Relaxed structures from a DFT study of an As vacancy near the interface of Al2O3 on As-terminated GaAs(001)

They can include metastable forms and reference structures, such as a clean host or a free molecule. Learned potentials proposed many of the starting structures, and made any amorphous part.

A periodic cell (Al56As55Ga48H4O78, charge -4, net moment 1 μB), relaxed in r2SCAN:
241
Lattice="11.3358 0 0 0 11.3358 0 -0.0883 -0.3394 31.3893" pbc="T T T"
As 9.659 3.43 0.07
As 3.671 3.529 0.266
As 1.097 6.517 0.261
As 7.519 7.221 0.312
As 1.126 0.534 0.419
H 0.034 5.459 0.495
As 10.275 10.048 0.505
As 4.922 10.142 0.739
As 6.61 0.598 0.917
Ga 8.559 5.222 1.447
Ga 11.262 2.477 1.623
Ga 2.694 5.267 1.719
Ga 5.427 2.68 1.782
Ga 11.299 8.118 1.757
Ga 5.92 8.157 1.902
Ga 2.87 11.07 1.905
Ga 8.599 10.897 2.072
As 7.096 3.946 3.073
As 9.861 6.647 3.12
As 4.245 6.72 3.065
As 1.344 3.836 3.211
As 1.471 9.491 3.188
As 9.963 1.149 3.284
As 4.212 1.182 3.337
As 7.166 9.521 3.481
Ga 11.231 5.25 4.636
Ga 5.639 5.317 4.579
Ga 2.856 8.077 4.612
Ga 0.047 10.964 4.616
Ga 8.473 2.536 4.662
Ga 8.56 7.989 4.745
Ga 5.673 11.061 4.739
Ga 2.822 2.576 4.772
As 1.409 6.66 6.004
As 9.991 9.504 6.034
As 4.208 9.58 6.029
As 1.402 1.064 6.077
As 7.088 1.141 6.13
As 7.049 6.645 6.101
As 4.39 3.881 6.158
As 9.75 3.976 6.178
Ga 11.255 2.48 7.435
Ga 2.865 5.298 7.44
Ga 5.635 8.155 7.417
Ga 8.538 10.953 7.4
Ga 0.024 8.078 7.467
Ga 2.839 11.003 7.507
Ga 6.11 2.713 7.939
Ga 8.054 5.117 7.895
As 4.312 1.112 8.835
As 9.855 6.692 8.82
As 9.879 1.047 8.872
As 1.398 3.874 8.855
As 4.267 6.723 8.863
As 1.416 9.524 8.872
As 7.085 9.557 8.851
Ga 6.039 5.187 9.847
Ga 8.104 2.552 9.892
Ga 11.246 5.277 10.242
Ga 2.878 2.483 10.268
Ga 2.828 8.103 10.29
Ga 8.515 8.127 10.273
Ga -0.024 10.948 10.263
Ga 5.654 10.997 10.269
As 9.704 3.853 11.548
As 4.378 3.996 11.537
As 1.403 1.041 11.65
As 7.108 1.059 11.689
As 1.377 6.657 11.679
As 7.07 6.694 11.662
As 4.235 9.568 11.678
As 9.884 9.553 11.724
Ga 11.183 2.449 12.908
Ga 5.681 2.546 13.002
Ga 2.859 5.25 13.046
Ga 5.696 8.167 13.029
Ga 8.457 5.298 13.131
Ga 11.269 8.053 13.076
Ga 2.833 10.99 13.101
Ga 8.478 10.975 13.164
As 1.339 3.752 14.359
As 1.378 9.476 14.447
As 9.943 1.086 14.518
As 4.266 1.182 14.452
As 4.282 6.774 14.471
As 7.034 3.863 14.637
As 9.895 6.689 14.63
As 7.025 9.523 14.593
Ga 2.771 2.474 15.926
Ga 11.233 5.017 15.864
Ga 2.83 8.145 15.888
Ga 0.104 10.973 15.874
Ga 5.649 11.114 15.883
Ga 5.477 5.261 15.976
Ga 8.529 2.434 16.051
Ga 8.524 8.198 16.071
As 1.925 6.021 17.016
As 9.588 10.106 17.132
As 3.684 10.184 17.151
As 1.839 0.605 17.395
As 3.698 4.29 17.411
As 10.109 3.596 17.5
As 7.03 6.671 17.502
As 7.044 0.993 17.556
H 5.946 2.071 17.771
H 1.434 6.202 18.452
Al 8.69 5.219 18.585
Al 10.04 9.842 19.395
Al 4.229 10.274 19.485
O 9.725 6.123 19.703
Al 6.392 7.398 19.708
O 10.898 8.334 19.98
O 5.066 8.75 20.025
O 5.284 0.302 20.098
O 8.418 10.146 20.126
Al 7.269 0.148 20.216
O 8.174 4.354 20.173
O 2.232 7.513 20.244
O 2.572 10.322 20.199
O 2.711 2.006 20.283
Al 1.467 0.584 20.396
O 5.466 3.261 20.435
Al 1.186 9.089 20.402
O 0.055 10.661 20.417
O 5.115 6.273 20.46
O 8.25 1.619 20.571
Al 4.428 1.807 20.575
O 0.245 1.975 20.617
O 0.341 4.64 20.643
Al 3.939 7.576 20.711
Al 7.233 3.079 20.822
O 2.828 4.693 20.817
Al 1.535 5.925 20.77
O 7.733 7.76 20.794
Al 9.872 4.77 20.932
Al 9.581 7.433 20.927
Al 1.518 3.278 20.959
Al 4.579 4.714 21.136
Al 9.972 1.671 21.294
Al 7.862 9.266 21.845
O 9.688 3.28 22.083
O 7.194 10.943 22.103
O 9.726 6.068 22.186
O 9.592 8.915 22.157
O 1.055 9.067 22.18
O 1.752 0.639 22.294
O 4.385 1.719 22.352
O 3.755 7.74 22.448
Al 10.921 10.135 22.394
O 10.13 0.412 22.502
O 1.322 6.376 22.505
O 7 2.926 22.604
O 1.463 3.456 22.911
O 4.837 4.563 22.853
Al 3.384 0.411 23.026
Al 2.06 7.92 23.028
O 4.135 10.269 22.961
O 6.669 8.547 23.164
Al 4.928 8.832 23.273
Al 8.561 3.078 23.433
Al 5.44 2.611 23.457
Al 1.326 1.808 23.601
Al 7.503 0.235 23.738
Al 1.298 5.08 23.72
Al 9.534 5.956 23.916
O 8.624 1.558 24.236
O 11.186 10.332 24.2
O 6.006 0.955 24.363
O 8.485 4.531 24.374
O 2.736 1.143 24.509
O 8.745 7.417 24.458
Al 10.032 0.414 24.568
O -0.054 1.793 24.637
Al 4.591 5.081 24.592
O 2.75 5.63 24.598
O 8.638 10.425 24.562
O 11.094 5.406 24.663
O 2.043 8.495 24.68
Al 6.728 7.688 24.818
O 4.931 3.341 24.945
O 4.912 8.262 24.941
O 6.283 5.955 25.014
Al 9.106 8.905 25.361
Al 0.761 9.527 25.42
Al 7.498 4.921 25.85
Al 3.467 9.032 25.823
Al 5.606 0.392 26.007
O 4.249 10.618 25.961
Al 2.848 0.578 26.217
O 7.546 8.538 26.257
O 10.713 8.764 26.313
Al -0.054 1.988 26.442
Al 2.731 6.047 26.411
O 1.911 10.366 26.383
O 10.28 0.495 26.515
O 4.162 5.07 26.477
Al 10.814 5.148 26.529
O 8.975 5.664 26.613
Al 4.727 3.41 26.734
O 4.462 1.548 26.829
O 1.694 1.921 26.792
O 6.987 0.087 26.928
O 10.567 3.487 26.92
O 6.56 3.84 26.943
O 1.138 5.622 26.972
O 3.159 7.706 26.973
Al 7.674 8.402 27.988
Al 11.089 8.701 28.163
Al 10.305 0.291 28.308
O 3.734 3.181 28.408
Al 8.82 5.691 28.405
Al 1.733 2.386 28.549
O 7.38 6.736 28.472
O 10.544 5.539 28.635
O 9.361 8.606 28.613
Al 6.931 0.149 28.654
O 11.18 1.782 28.66
Al 6.816 3.589 28.73
O 1.036 7.64 28.692
O 0.206 10.355 28.687
Al 4.439 1.425 28.761
Al 2.964 7.731 28.778
O 8.482 4.046 28.873
O 5.132 -0.209 28.992
O 2.665 0.888 28.956
O 6.233 1.954 28.97
Al 1.039 5.759 28.958
O 2.908 5.906 29.049
O 8.764 -0.024 29.111
Al 10.518 3.536 29.129
O 1.039 3.9 29.135
O 7.022 9.522 29.194
O 5.649 4.859 29.342
O 4.829 7.785 29.287
O 2.964 9.45 29.372
Al 1.78 10.777 29.605
Al 3.902 4.503 29.652
Al 4.805 9.553 29.74
Al 6.083 6.557 29.762
Al 8.699 9.682 30.034
H 6.921 0.411 30.845

A periodic cell (Al56As55Ga48H4O78, charge -4, net moment 1 μB), relaxed in r2SCAN:
241
Lattice="11.3358 0 0 0 11.3358 0 -0.0883 -0.3394 31.3893" pbc="T T T"
As 9.639 3.428 0.054
As 3.692 3.518 0.257
As 1.1 6.509 0.263
As 7.506 7.223 0.325
As 1.131 0.537 0.419
H 0.045 5.445 0.507
As 10.272 10.046 0.508
As 4.92 10.138 0.744
As 6.617 0.582 0.931
Ga 8.554 5.223 1.445
Ga 11.231 2.465 1.607
Ga 2.712 5.258 1.704
Ga 5.437 2.668 1.787
Ga 11.297 8.116 1.753
Ga 5.913 8.165 1.921
Ga 2.869 11.067 1.906
Ga 8.595 10.863 2.091
As 7.099 3.942 3.075
As 4.25 6.72 3.071
As 9.848 6.657 3.119
As 1.332 3.828 3.163
As 1.468 9.487 3.188
As 9.946 1.132 3.286
As 4.22 1.169 3.339
As 7.158 9.51 3.526
Ga 5.657 5.326 4.581
Ga 11.258 5.265 4.585
Ga 2.862 8.083 4.613
Ga 0.031 10.946 4.616
Ga 2.772 2.55 4.716
Ga 8.463 2.525 4.666
Ga 8.54 7.953 4.793
Ga 5.685 11.087 4.789
As 1.379 6.691 5.989
As 4.24 9.548 6.047
As 1.42 1.023 6.062
As 4.274 3.922 6.067
As 9.846 3.938 6.106
As 9.95 9.527 6.052
As 7.043 1.235 6.207
As 7.093 6.536 6.187
Ga 11.298 2.446 7.417
Ga 2.812 5.329 7.425
Ga 5.668 8.103 7.437
Ga 8.506 11.004 7.43
Ga 0 8.098 7.467
Ga 2.85 10.971 7.504
Ga 5.814 2.91 7.888
Ga 8.286 4.896 7.918
As 4.277 1.112 8.841
As 9.879 6.676 8.829
As 9.889 1.079 8.879
As 1.397 3.871 8.854
As 4.25 6.699 8.864
As 1.412 9.52 8.875
As 7.085 9.554 8.855
Ga 5.799 4.921 9.827
Ga 8.326 2.848 9.868
Ga 2.824 2.446 10.287
Ga 11.305 5.313 10.264
Ga 2.852 8.123 10.295
Ga 8.48 8.075 10.265
Ga 11.288 10.934 10.263
Ga 5.698 11.051 10.259
As 7.173 1.187 11.587
As 4.271 3.94 11.622
As 9.826 3.911 11.643
As 7.018 6.574 11.575
As 1.385 0.999 11.671
As 1.405 6.697 11.702
As 9.848 9.532 11.707
As 4.28 9.591 11.663
Ga 11.227 2.433 12.961
Ga 5.7 2.533 13.003
Ga 5.721 8.123 12.976
Ga 2.829 5.273 13.101
Ga 8.45 5.317 13.137
Ga 11.257 8.07 13.078
Ga 2.856 10.974 13.105
Ga 8.459 11.02 13.105
As 1.352 3.747 14.407
As 1.382 9.477 14.448
As 9.935 1.077 14.519
As 4.285 1.171 14.456
As 4.298 6.785 14.474
As 7.036 9.52 14.542
As 7.037 3.865 14.639
As 9.895 6.699 14.637
Ga 2.805 2.472 15.946
Ga 11.224 5.016 15.882
Ga 2.832 8.145 15.89
Ga 0.108 10.976 15.874
Ga 5.659 11.084 15.87
Ga 5.487 5.269 15.981
Ga 8.525 2.43 16.052
Ga 8.528 8.22 16.057
As 1.928 6.021 17.022
As 9.592 10.117 17.135
As 3.691 10.177 17.151
As 1.849 0.603 17.396
As 3.714 4.302 17.425
As 10.095 3.596 17.511
As 7.033 6.689 17.499
As 7.044 0.977 17.55
H 5.932 2.044 17.757
H 1.448 6.218 18.458
Al 8.684 5.228 18.588
Al 10.041 9.844 19.397
Al 4.229 10.276 19.486
O 9.725 6.126 19.704
Al 6.393 7.402 19.709
O 10.9 8.336 19.982
O 5.067 8.753 20.03
O 5.284 0.304 20.098
O 8.419 10.148 20.128
Al 7.27 0.15 20.215
O 8.169 4.362 20.177
O 2.233 7.515 20.249
O 2.573 10.324 20.201
O 2.712 2.009 20.285
Al 1.468 0.586 20.398
O 5.467 3.262 20.435
Al 1.187 9.092 20.405
O 0.056 10.663 20.419
O 5.117 6.275 20.461
O 8.25 1.622 20.569
Al 4.429 1.807 20.576
O 0.246 1.977 20.618
O 0.341 4.643 20.644
Al 3.94 7.577 20.715
Al 7.233 3.082 20.824
O 2.828 4.696 20.82
Al 1.536 5.928 20.774
O 7.734 7.763 20.797
Al 9.871 4.772 20.932
Al 9.582 7.435 20.929
Al 1.518 3.28 20.962
Al 4.58 4.715 21.135
Al 9.972 1.673 21.293
Al 7.863 9.269 21.846
O 9.687 3.282 22.082
O 7.194 10.946 22.104
O 9.727 6.07 22.187
O 9.593 8.918 22.159
O 1.055 9.069 22.183
O 1.752 0.641 22.297
O 4.386 1.718 22.353
Al 10.921 10.138 22.395
O 10.13 0.415 22.503
O 1.321 6.379 22.508
O 3.756 7.74 22.451
O 7 2.925 22.605
O 1.463 3.457 22.914
O 4.839 4.564 22.852
Al 3.384 0.412 23.028
Al 2.061 7.922 23.03
O 4.132 10.268 22.965
O 6.669 8.549 23.165
Al 4.929 8.834 23.275
Al 8.562 3.079 23.433
Al 5.44 2.612 23.457
Al 1.326 1.81 23.605
Al 7.504 0.237 23.739
Al 1.298 5.082 23.722
Al 9.534 5.958 23.917
O 8.624 1.56 24.239
O 11.187 10.335 24.201
O 6.006 0.956 24.366
O 8.485 4.532 24.373
O 2.737 1.144 24.511
O 8.745 7.419 24.458
Al 10.032 0.417 24.57
O -0.053 1.797 24.641
Al 4.591 5.083 24.591
O 2.751 5.633 24.599
O 8.638 10.427 24.564
O 11.094 5.408 24.665
O 2.044 8.496 24.682
Al 6.729 7.69 24.818
O 4.924 3.341 24.944
O 4.913 8.263 24.943
O 6.282 5.956 25.013
Al 9.106 8.906 25.361
Al 0.761 9.53 25.421
Al 7.498 4.923 25.848
Al 3.468 9.034 25.824
Al 5.608 0.392 26.009
O 4.249 10.619 25.966
Al 2.849 0.579 26.22
O 7.547 8.539 26.258
O 10.714 8.765 26.313
Al -0.053 1.99 26.448
Al 2.732 6.05 26.411
O 1.91 10.369 26.385
O 10.28 0.495 26.516
O 4.163 5.071 26.478
Al 10.815 5.153 26.531
O 8.973 5.667 26.611
Al 4.725 3.411 26.731
O 4.464 1.549 26.832
O 1.696 1.925 26.791
O 6.987 0.085 26.932
O 10.567 3.49 26.926
O 6.558 3.839 26.939
O 1.141 5.624 26.973
O 3.16 7.708 26.974
Al 7.675 8.405 27.989
Al 11.09 8.702 28.162
Al 10.305 0.291 28.307
O 3.728 3.183 28.406
Al 8.82 5.696 28.402
Al 1.742 2.392 28.547
O 7.381 6.74 28.478
O 10.545 5.546 28.628
O 9.362 8.607 28.612
Al 6.933 0.151 28.657
O 11.181 1.782 28.653
Al 6.817 3.591 28.727
O 1.037 7.641 28.694
O 0.205 10.355 28.688
Al 4.441 1.426 28.765
Al 2.964 7.733 28.779
O 8.482 4.05 28.864
O 5.135 -0.207 29.002
O 2.667 0.889 28.954
O 6.234 1.957 28.971
Al 1.039 5.76 28.959
O 8.766 -0.023 29.112
Al 10.516 3.534 29.114
O 1.037 3.901 29.134
O 2.909 5.908 29.051
O 7.024 9.523 29.198
O 5.651 4.862 29.338
O 4.829 7.787 29.288
O 2.964 9.453 29.376
Al 3.906 4.506 29.65
Al 1.778 10.781 29.605
Al 4.804 9.554 29.745
Al 6.082 6.561 29.766
Al 8.702 9.682 30.034
H 6.94 0.395 30.861

A periodic cell (Al56As55Ga48H4O78, charge -3), relaxed in r2SCAN:
241
Lattice="11.3358 0 0 0 11.3358 0 -0.0883 -0.3394 31.3893" pbc="T T T"
As 9.598 3.432 0.031
As 3.653 3.489 0.243
As 1.075 6.482 0.253
As 7.551 7.285 0.283
As 0.861 0.367 0.373
H 0.009 5.421 0.467
As 10.323 9.972 0.546
As 4.854 10.124 0.736
As 6.572 0.552 0.928
Ga 8.56 5.242 1.448
Ga 11.127 2.478 1.636
Ga 2.669 5.223 1.692
Ga 5.399 2.668 1.784
Ga 0.001 8.003 1.851
Ga 5.882 8.134 1.871
Ga 2.745 10.985 1.897
Ga 8.569 10.867 2.115
As 7.069 3.958 3.044
As 4.206 6.704 3.018
As 1.262 3.816 3.139
As 9.814 6.617 3.169
As 1.422 9.443 3.245
As 4.124 1.139 3.27
As 9.922 1.115 3.298
As 7.142 9.44 3.47
Ga 5.659 5.393 4.553
Ga 2.841 8.027 4.635
Ga 5.615 10.988 4.649
Ga 2.681 2.518 4.661
Ga 8.493 2.593 4.658
Ga 11.187 5.169 4.664
Ga 11.31 10.915 4.663
Ga 8.445 7.891 4.845
As 4.182 3.936 5.937
As 7.05 1.081 5.98
As 1.349 6.651 6.012
As 4.205 9.538 6.02
As 1.367 1.021 6.065
As 9.905 9.475 6.068
As 9.7 4.016 6.216
As 7.069 6.447 6.244
Ga 11.234 2.506 7.367
Ga 5.667 2.577 7.352
Ga 5.675 8.095 7.37
Ga 8.477 10.976 7.428
Ga 2.808 5.306 7.455
Ga 11.26 8.026 7.534
Ga 2.809 10.959 7.478
As 9.725 6.559 8.737
As 4.261 1.101 8.805
As 7.067 9.542 8.844
As 9.934 1.035 8.856
As 1.362 3.881 8.85
Ga 6.969 3.858 8.908
As 4.189 6.805 8.859
As 1.377 9.518 8.857
Ga 2.841 2.508 10.245
Ga 8.543 2.562 10.177
Ga 5.724 5.447 10.189
Ga 11.257 5.387 10.201
Ga 8.575 8.107 10.208
Ga 5.699 11.041 10.233
Ga 2.802 8.178 10.298
Ga -0.01 10.945 10.257
As 4.282 3.991 11.636
As 1.419 1.048 11.652
As 7.143 1.115 11.68
As 9.902 3.951 11.702
As 1.391 6.708 11.694
As 7.104 6.799 11.73
As 4.262 9.632 11.665
As 9.878 9.568 11.712
Ga 11.291 2.469 12.993
Ga 5.712 2.582 13.032
Ga 2.826 5.311 13.11
Ga 11.275 8.096 13.077
Ga 5.709 8.254 13.064
Ga 2.858 11.021 13.108
Ga 8.467 5.335 13.178
Ga 8.501 11.009 13.159
As 1.39 3.781 14.442
As 1.395 9.51 14.449
As 9.968 1.109 14.527
As 4.29 1.213 14.468
As 4.303 6.825 14.484
As 7.051 9.581 14.616
As 7.052 3.897 14.661
As 9.92 6.732 14.652
Ga 11.249 5.051 15.896
Ga 2.84 8.183 15.898
Ga 0.127 10.999 15.883
Ga 5.674 11.155 15.903
Ga 2.832 2.513 15.981
Ga 5.5 5.315 15.991
Ga 8.556 2.457 16.061
Ga 8.553 8.24 16.087
As 1.943 6.061 17.037
As 9.608 10.148 17.144
As 3.711 10.209 17.153
As 1.865 0.628 17.405
As 3.737 4.351 17.448
As 10.131 3.616 17.512
As 7.059 6.708 17.503
As 7.064 1.03 17.567
H 5.971 2.113 17.781
H 1.446 6.244 18.468
Al 8.705 5.236 18.586
Al 10.056 9.848 19.401
Al 4.248 10.277 19.488
O 9.742 6.133 19.705
Al 6.412 7.408 19.715
O 10.917 8.341 19.981
O 5.083 8.754 20.03
O 5.304 0.305 20.096
O 8.433 10.15 20.128
Al 7.286 0.154 20.222
O 8.185 4.365 20.169
O 2.251 7.521 20.248
O 2.589 10.328 20.193
O 2.731 2.016 20.278
Al 1.485 0.592 20.38
O 5.483 3.263 20.431
Al 1.206 9.096 20.4
O 0.071 10.668 20.419
O 5.139 6.276 20.462
O 8.269 1.624 20.569
Al 4.447 1.809 20.572
O 0.263 1.982 20.608
O 0.356 4.647 20.636
Al 3.958 7.574 20.711
Al 7.249 3.084 20.816
O 2.844 4.703 20.817
Al 1.549 5.933 20.766
O 7.753 7.766 20.801
Al 1.536 3.286 20.949
Al 9.888 4.776 20.928
Al 9.6 7.44 20.931
Al 4.596 4.715 21.131
Al 9.991 1.679 21.286
Al 7.881 9.272 21.848
O 9.703 3.286 22.078
O 7.208 10.948 22.103
O 9.742 6.071 22.186
O 9.612 8.923 22.161
O 1.075 9.075 22.178
O 1.768 0.64 22.281
O 4.403 1.711 22.347
O 3.775 7.732 22.448
Al 10.944 10.146 22.384
O 10.151 0.424 22.501
O 1.33 6.382 22.501
O 7.012 2.92 22.598
O 1.478 3.457 22.899
O 4.851 4.551 22.851
Al 3.397 0.406 23.014
Al 2.078 7.922 23.017
O 4.141 10.26 22.966
O 6.686 8.55 23.167
Al 4.945 8.828 23.271
Al 8.573 3.076 23.423
Al 5.452 2.611 23.45
Al 1.341 1.81 23.582
Al 7.516 0.24 23.738
Al 1.305 5.079 23.706
Al 9.539 5.948 23.912
O 8.639 1.561 24.234
O 11.21 10.345 24.191
O 6.021 0.952 24.372
O 8.488 4.524 24.37
Al 10.05 0.422 24.548
O 2.747 1.141 24.498
O 8.747 7.408 24.454
O -0.032 1.807 24.629
Al 4.6 5.07 24.587
O 2.76 5.62 24.587
O 8.656 10.429 24.555
O 11.102 5.394 24.659
O 2.058 8.487 24.674
Al 6.743 7.68 24.815
O 4.939 3.329 24.945
O 4.928 8.251 24.939
O 6.287 5.946 25.017
Al 9.115 8.903 25.339
Al 0.779 9.526 25.402
Al 7.499 4.907 25.846
Al 3.484 9.019 25.812
Al 5.623 0.381 26.012
O 4.264 10.606 25.955
Al 2.866 0.563 26.193
O 7.563 8.543 26.253
O 10.726 8.753 26.286
Al -0.026 1.988 26.426
Al 2.734 6.037 26.388
O 1.925 10.356 26.38
O 10.295 0.504 26.498
O 4.159 5.053 26.478
Al 10.822 5.138 26.518
O 8.982 5.649 26.602
Al 4.726 3.395 26.729
O 4.465 1.529 26.84
O 1.715 1.891 26.807
O 6.998 0.078 26.945
O 10.588 3.477 26.937
O 6.554 3.833 26.952
O 1.147 5.611 26.966
O 3.168 7.691 26.961
Al 7.694 8.41 27.982
Al 11.104 8.679 28.118
Al 10.321 0.298 28.277
O 3.734 3.165 28.41
Al 8.824 5.685 28.389
O 7.39 6.741 28.45
Al 1.744 2.377 28.559
O 10.549 5.536 28.623
O 9.389 8.593 28.606
O 0.198 10.336 28.64
Al 6.939 0.138 28.67
O 11.199 1.772 28.667
Al 6.812 3.582 28.738
O 1.043 7.626 28.675
Al 4.438 1.409 28.775
Al 2.967 7.713 28.76
O 8.478 4.045 28.857
Al 1.043 5.748 28.942
O 5.135 -0.23 28.993
O 2.654 0.884 29.039
O 6.231 1.943 28.988
O 8.801 -0.01 29.115
Al 10.526 3.526 29.096
O 1.045 3.895 29.133
O 2.913 5.9 29.066
O 7.087 9.534 29.211
O 4.837 7.793 29.272
O 5.653 4.864 29.368
O 2.946 9.435 29.353
Al 1.745 10.742 29.571
Al 3.902 4.49 29.65
Al 6.101 6.573 29.739
Al 4.761 9.55 29.746
Al 8.773 9.701 29.99
H 6.891 0.344 30.854

A periodic cell (Al56As55Ga48H4O78, charge -2, net moment 1 μB), relaxed in r2SCAN:
241
Lattice="11.3358 0 0 0 11.3358 0 -0.0883 -0.3394 31.3893" pbc="T T T"
As 9.625 3.464 0.045
As 3.643 3.513 0.26
As 1.102 6.517 0.258
As 7.552 7.316 0.299
As 0.891 0.403 0.381
H 0.027 5.47 0.493
As 10.333 10.011 0.543
As 4.864 10.159 0.74
As 6.581 0.591 0.92
Ga 8.572 5.276 1.427
Ga 11.174 2.518 1.631
Ga 2.688 5.261 1.695
Ga 5.388 2.677 1.778
Ga 0.037 8.064 1.825
Ga 5.901 8.184 1.882
Ga 2.764 11.023 1.904
Ga 8.585 10.915 2.088
As 7.073 3.976 3.018
As 4.214 6.758 3.019
As 9.848 6.678 3.139
As 1.312 3.845 3.17
As 9.96 1.139 3.28
As 4.128 1.163 3.304
As 1.444 9.483 3.26
As 7.148 9.527 3.471
Ga 5.614 5.364 4.49
Ga 8.449 2.542 4.578
Ga 11.262 5.287 4.609
Ga 2.723 2.549 4.724
Ga 2.866 8.075 4.651
Ga 0.013 10.965 4.673
Ga 5.615 11.043 4.711
Ga 8.55 8.029 4.766
As 7.055 1.151 6.037
As 4.262 3.953 5.995
As 7.018 6.647 6.049
As 1.401 6.681 6.039
As 1.371 1.062 6.12
As 9.809 3.934 6.052
As 4.216 9.556 6.077
As 9.941 9.55 6.098
Ga 8.478 11.041 7.45
Ga 11.214 2.488 7.469
Ga 6.02 2.922 7.511
Ga 2.865 5.312 7.473
Ga 5.646 8.104 7.47
Ga 11.301 8.068 7.504
Ga 2.864 11.034 7.537
Ga 8.023 4.895 7.562
As 4.388 1.238 8.772
As 9.743 6.587 8.758
As 9.7 1.238 8.948
As 1.379 3.888 8.856
As 4.401 6.569 8.943
As 1.401 9.536 8.879
As 7.069 9.572 8.857
Ga 2.858 2.474 10.243
Ga 11.243 5.325 10.225
Ga 8.499 8.093 10.236
Ga 5.663 11.07 10.235
Ga 8.045 2.915 10.322
Ga 6.069 4.916 10.296
Ga 2.878 8.082 10.286
Ga 11.233 11.006 10.252
As 1.396 1.036 11.632
As 4.255 9.608 11.645
As 7.073 1.097 11.736
As 4.252 3.924 11.684
As 9.825 3.963 11.713
As 1.374 6.691 11.672
As 7.103 6.703 11.725
As 9.852 9.547 11.694
Ga 11.243 2.436 12.97
Ga 5.68 8.198 13.035
Ga 5.644 2.525 13.112
Ga 2.797 5.3 13.114
Ga 11.265 8.087 13.072
Ga 2.825 10.986 13.093
Ga 8.484 10.982 13.165
Ga 8.488 5.361 13.253
As 1.349 3.758 14.419
As 1.377 9.489 14.446
As 9.947 1.083 14.524
As 4.232 1.155 14.501
As 4.279 6.801 14.48
As 7.03 9.534 14.592
As 7.033 3.881 14.667
As 9.933 6.745 14.689
Ga 11.232 5.027 15.905
Ga 2.82 8.16 15.9
Ga 0.106 10.974 15.886
Ga 5.647 11.103 15.904
Ga 2.78 2.482 15.983
Ga 5.482 5.292 15.998
Ga 8.526 2.432 16.065
Ga 8.533 8.233 16.105
As 1.926 6.039 17.026
As 9.58 10.147 17.146
As 3.683 10.177 17.165
As 1.838 0.597 17.415
As 3.707 4.322 17.435
As 10.112 3.587 17.508
As 7.041 6.69 17.501
As 7.039 0.997 17.553
H 5.936 2.075 17.752
H 1.439 6.247 18.454
Al 8.694 5.219 18.584
Al 10.046 9.84 19.403
Al 4.239 10.262 19.497
O 9.736 6.12 19.693
Al 6.404 7.395 19.716
O 10.909 8.33 19.969
O 5.077 8.739 20.03
O 5.298 0.291 20.095
O 8.42 10.137 20.125
Al 7.275 0.138 20.234
O 8.179 4.352 20.164
O 2.244 7.505 20.241
O 2.58 10.315 20.197
O 2.725 1.999 20.271
Al 1.477 0.577 20.386
O 5.477 3.25 20.425
Al 1.198 9.081 20.399
O 0.062 10.656 20.419
O 5.132 6.261 20.457
O 8.26 1.611 20.56
Al 4.44 1.797 20.57
O 0.257 1.969 20.606
O 0.353 4.636 20.628
Al 3.951 7.559 20.709
Al 7.244 3.073 20.813
O 2.841 4.689 20.811
Al 1.546 5.919 20.768
O 7.748 7.751 20.796
Al 1.531 3.273 20.942
Al 9.884 4.764 20.921
Al 9.595 7.427 20.922
Al 4.592 4.702 21.13
Al 9.984 1.667 21.282
Al 7.876 9.256 21.847
O 9.697 3.275 22.07
O 7.204 10.935 22.104
O 9.741 6.06 22.177
O 9.608 8.911 22.154
O 1.067 9.059 22.176
O 1.765 0.628 22.28
O 4.398 1.702 22.345
O 3.771 7.721 22.445
Al 10.938 10.135 22.382
O 10.143 0.413 22.498
O 1.328 6.371 22.5
O 7.009 2.911 22.593
O 4.849 4.538 22.849
O 1.478 3.448 22.892
Al 3.395 0.395 23.014
Al 2.075 7.912 23.018
O 4.139 10.249 22.966
O 6.685 8.537 23.164
Al 4.944 8.817 23.267
Al 5.448 2.605 23.446
Al 8.57 3.068 23.418
Al 1.341 1.802 23.575
Al 7.514 0.231 23.736
Al 1.308 5.067 23.701
Al 9.54 5.941 23.903
O 8.636 1.555 24.233
O 11.208 10.339 24.189
O 6.018 0.944 24.367
O 8.492 4.517 24.366
Al 10.047 0.416 24.542
O 2.744 1.135 24.496
O 8.751 7.4 24.454
O -0.035 1.804 24.619
Al 4.603 5.064 24.584
O 2.761 5.613 24.584
O 8.655 10.421 24.556
O 11.103 5.383 24.653
O 2.06 8.481 24.674
Al 6.744 7.673 24.814
O 4.947 3.325 24.945
O 4.929 8.244 24.937
O 6.289 5.94 25.014
Al 9.118 8.896 25.337
Al 0.781 9.522 25.399
Al 7.502 4.901 25.84
Al 3.488 9.012 25.809
Al 5.621 0.374 26.006
O 4.261 10.601 25.956
Al 2.863 0.557 26.19
O 7.568 8.532 26.256
O 10.729 8.752 26.287
Al -0.023 1.988 26.408
Al 2.737 6.038 26.381
O 1.921 10.353 26.384
O 10.3 0.51 26.502
O 4.158 5.049 26.478
Al 10.825 5.133 26.503
O 8.987 5.638 26.603
Al 4.731 3.393 26.727
O 4.466 1.525 26.837
O 1.713 1.885 26.81
O 6.999 0.07 26.939
O 10.603 3.475 26.947
O 6.558 3.836 26.955
O 1.148 5.613 26.963
O 3.173 7.688 26.964
Al 7.703 8.408 27.984
Al 11.113 8.685 28.114
Al 10.327 0.307 28.279
O 3.752 3.164 28.415
Al 8.831 5.675 28.387
O 7.406 6.741 28.471
Al 1.737 2.372 28.561
O 10.554 5.53 28.637
O 9.399 8.599 28.609
Al 6.945 0.137 28.66
O 11.203 1.775 28.694
Al 6.817 3.58 28.736
O 1.047 7.627 28.675
O 0.202 10.342 28.653
Al 4.446 1.407 28.759
Al 2.97 7.714 28.761
O 8.486 4.036 28.864
Al 1.05 5.747 28.924
O 5.141 -0.232 28.992
O 2.663 0.889 29.043
O 6.238 1.94 28.985
O 8.805 -0.001 29.117
Al 10.536 3.535 29.087
O 1.057 3.899 29.137
O 2.918 5.901 29.068
O 7.097 9.536 29.215
O 4.842 7.796 29.284
O 5.664 4.866 29.383
O 2.948 9.436 29.365
Al 3.909 4.492 29.644
Al 1.753 10.749 29.569
Al 6.107 6.576 29.746
Al 4.762 9.554 29.747
Al 8.786 9.707 29.981
H 6.871 0.414 30.846
